Calculated properties

sodium barium sulfide (Na2BaS2) [P-3m1, trigonal] by diffusion Monte Carlo on cohesion (with LDA's fixed nodes) → diffusion Monte Carlo cohesive energy 3.73 eV/atom
barium aluminum sulfide (BaAl4S7) [Pmn2_1, orthorhombic] by r2SCAN → calculated band gap 3.58 eV
barium manganese oxide (Ba8Mn8O21) [Pm, monoclinic], transition: Néel by HSE06 fit to orders, Monte Carlo → T_N from exchange constants fitted to HSE06 energies of spin configurations 109 K
wurtzite mercury(II) sulfide, (11-20) surface by r2SCAN+rVV10 → ionization potential 5.45 eV [experiment: HgS (phase not stated): ionisation energy 5.9 eV (photoelectric threshold)]
titanium selenide (Ti3Se4) [P6_3/m, hexagonal] by r2SCAN → net magnetization 0.01 μ_B/atom
Cu2MoSe4 [I-42m] by r2SCAN → shear modulus 15 GPa, Young's modulus of elasticity 36 GPa
Ba2MgFe2B2P4O18 [P1, triclinic] by r2SCAN+U → volume per atom 12.1 Å³/atom
strontium orthoborate [R-3c, rhombohedral] by HSE06 → calculated minimum direct energy gap 6.31 eV